Simulation summary

subsurface fluorine occupying an interstitial position in Si-terminated PtSi(011), axis convention b < a < c, 5.1 F atoms per nm² (4 per cell), most weakly bound atom in the most stable subsurface site at 2.37–4.73 Å, other atoms of the layer left on the surface | r²SCAN+rVV10 on rescaled rev-vdW-DF2 geometries (remark: the same calculation in rev-vdW-DF2 missed its lab check on pure metals) | energy relative to F on the surface: 4.05 eV
F incorporated interstitially just under the mixed Co–Si termination of CoSi2(110), least tightly bound of 8 adsorbed F per cell (9.9 per nm²), incorporated at its most favorable site 2.15 to 4.3 Å into the slab, with the others kept on the surface | rev-vdW-DF2 (remark: this method missed its lab check on pure metals; the layer reconstructs the surface, and other reconstructions may be lower; a host atom moved far off its site; reference state: metastable, as a structure with a displaced host atom lies lower) | energy relative to F on the surface: 2.85 eV
F in a subsurface interstitial site of stepped Mo(321), least tightly bound of 6 adsorbed F per cell (10.8 per nm²), incorporated at its most favorable site 2.15 to 4.3 Å into the slab, with the others kept on the surface | r²SCAN+rVV10 on rescaled rev-vdW-DF2 geometries (remark: the same calculation in rev-vdW-DF2 missed its lab check on pure metals) | energy relative to F on the surface: 5.39 eV
subsurface interstitial F under the Rh(111) surface, the most weakly bound atom of an adsorbed layer of 5.3 F atoms/nm² (3 per cell), with the others left on the surface, most stable site 2.15 to 4.3 Å deep | rev-vdW-DF2 (remark: this method missed its lab check on pure metals; a host atom moved far off its site; metastable, as a structure with a displaced host atom lies lower) | energy relative to F on the surface: 4.69 eV